At the DD-PBE0 on HSE06 geometries level, La on the Al site neighboring interstitial O in corundum (Al2O3) (charge +2, spin 1, about C1 symmetry) shows a total spin-up minus spin-down population of the Al atoms of -0.02 electrons, a total spin-up minus spin-down population of the La atoms of 0.02 electrons and a total spin-up minus spin-down population of the O atoms of 2.00 electrons.

At the HSE06 level, Mg on the Al site neighboring Zn on the Al site in aluminum nitride (AlN) (charge 0, spin 1, about Cs symmetry) shows a total spin-up minus spin-down population of the Al atoms of 0.00 electrons, a total spin-up minus spin-down population of the Mg atoms of 0.01 electrons, a total spin-up minus spin-down population of the N atoms of 1.89 electrons and a total spin-up minus spin-down population of the Zn atoms of 0.10 electrons.

At the DD-PBE0 on HSE06 geometries level, Al on Y's site next to Hf on Y's site in cubic Y2O3 (space group Ia-3) (charge 0, spin 1/2, on the Y site with 6 O at a mean 2.28 Å and the Y site with 6 O at a mean 2.28 Å, about C1 symmetry) shows a total spin-up minus spin-down population of the Al atoms of 0.00 electrons, a total spin-up minus spin-down population of the Hf atoms of 0.00 electrons, a total spin-up minus spin-down population of the O atoms of 0.38 electrons and a total spin-up minus spin-down population of the Y atoms of 0.61 electrons.

At the DD-PBE0 on HSE06 geometries level, Al on the Hf site neighboring Al on the Hf site in monoclinic HfO2 (charge -1, spin 1/2, about C1 symmetry) (remark: this charge is never the stable one) shows a total spin-up minus spin-down population of the Al atoms of -0.01 electrons, a total spin-up minus spin-down population of the Hf atoms of -0.01 electrons and a total spin-up minus spin-down population of the O atoms of 1.02 electrons.